HgZnSeTe (space group R3m)
functional: DFT-LDA
volume: 27.4 Å³/atom